Computed values

product complex of the gas-phase silylation Rh(Me-amd)(CO)2 + SiH4 → Rh(SiH3)(CO)2 + HMe-amd, singlet; HMe-amd: N,N'-dimethylacetamidine, Me-amd: N,N'-dimethylacetamidinate; ωB97M-V//ωB97X-D3(BJ) (remark: not checked against measurements); enthalpy relative to the separated reactants at 298 K -69.6 kJ mol⁻¹
4H-SiC [P63mc], Mg on Si's site next to interstitial F, on the hexagonal site of Si, net spin 0 μB at charge -1 and 1 μB at charge -2, in a metastable form at charge -1; r2SCAN (remark: a lower electronic state was found; one charge is never the lowest (negative U); such energies were too low in their lab check); vertical absorption energy for exciting an electron from the defect at charge -2 to the conduction band 2.12 eV; E_em for hole capture at q = -2 (vertical, if radiative) 0.48 eV
the aqueous oxidation of the Si-H bond of SiH(CH3)2-H (a cluster model of hydrogen-rich SiC or SiCO) by peracetic acid, 3 further explicit waters, etchant at 1 mol/L, one-step oxidation; r2SCAN-D4/SMD//B3LYP-D4 (remark: this method missed its lab check); Gibbs energy change ΔG for forming the prereaction complex from the separated reactants at 25 °C 22.5 kJ mol⁻¹; free energy barrier from the separated reactants at 25 °C for forming Si–O and H–O bonds and breaking Si–H and O–O bonds with transfer of 2 H 72.8 kJ mol⁻¹; G(product complex) − G(separated reactants) at 25 °C -409.2 kJ mol⁻¹
w-AlN, Li atom occupying an Al lattice site next to a C atom occupying a N lattice site, charge 0, spin 1/2, about Cs symmetry, nucleus: N with 4 Al at 1.86 to 1.88 Å, 2.79 Å from the atom with the most spin, mean of 2 alike; r2SCAN on HSE06 geometries (remark: this charge is never the stable one; in a test radical the isotropic part was over 25% off the all-electron value); ¹⁴N Fermi contact hyperfine constant 2.86 MHz; dipolar hyperfine coupling T of ¹⁴N (A∥ = A_iso + 2T) 1.71 MHz
a-InGaZnO (In:Ga:Zn = 1:2:1), O atom (bonded to 1 In, 1 Ga and 1 Zn; 3.16 Å from the defect) at an O vacancy (charge +2; the missing O was bonded to 2 Ga and 2 Zn; nearest metals Ga at 2.1 Å, Zn at 2.2 Å, Zn at 2.5 Å, Ga at 2.6 Å and Ga at 3.4 Å); r2SCAN (remark: not checked against measurements; a learned potential made the glass; without the cell's charged background, about 0.2 eV higher per unit of positive charge; with the core hole its sign may differ); initial-state O 1s core-level binding energy shift relative to the O average in the defect-free film 0.18 eV; O 1s binding energy shift in the initial-state approximation, relative to the same atom without the defect 0.30 eV
the gas-phase protolysis Al(CH3)2Cl + CH3C(O)OH → Al(CH3C(O)O)(CH3)Cl + CH4; ωB97X-D3(BJ); entropy of activation at 298 K and 1 bar (singlet pathway, from separated reactants) -189.7 J/(mol K); ΔE_ZPE (singlet TS minus separated reactants) -3.2 kJ mol⁻¹
a free-standing (001) film of 6 cation layers cut from polar orthorhombic (Pca21) ZrO2, polar axis c, 1×2 cell, with 2 × (OH⁻ added on the positive face and H⁺ added on the negative face), doped with 1 Y for Zr and 1 interstitial H per 53 Å² cell, dopants in the outermost cation layer at the polarization's negative face; r2SCAN+rVV10 (remark: not checked against measurements; sensitive to the arrangement of H; the k-mesh can miss a band edge); ionization energy at the positive polar face 6.68 eV; ionisation energy I of the surface with negative bound charge 5.76 eV; EA of the positively polarized surface 2.66 eV; χ (P⁻ surface) 1.74 eV; computed VBM–CBM gap (counting any surface states) 4.02 eV
GaAlAs₂ (P-4m2) doped with tellurium to 3.4×10²⁰ cm⁻³ (1.56% of the arsenic sites), ordered alloy supercell, periodic charge-neutral doping, pristine r2SCAN lattice constants, SOC not included; r2SCAN (remark: not checked against measurements; the sampled k-points may miss some valleys); E_F − E_CBM 0.349 eV